DFT results

Within DFT-r2SCAN, RuAuO2 (space group C2/m) is found to have a volume per atom of 12.5 Å3/atom.
Within HSE06+D3, K3Cu4Te4 (space group P63/mmc) is found to have a volume per atom of 28.8 Å3/atom.